Calculated properties

When Sc2IrCu (Fm-3m) is calculated with MGGAC, the theoretical band gap is 0.00 eV. When Zr2In (I4/mmm) is calculated with PET-OMAD-S (machine-learned potential), the formation energy is -0.27 eV per atom.